Task: estimate the HSE06 on r2SCAN geometries result for an O atom (bonded to 2 In and 1 Zn at 1.89 to 2.12 Å) in glassy InGaZnO₄ (non-defective cell, melt-quench realization 6) (remark: such values missed their lab check; a learned potential made the glass).
Answer: ¹⁷O quadrupolar coupling constant C_Q -4.25 MHz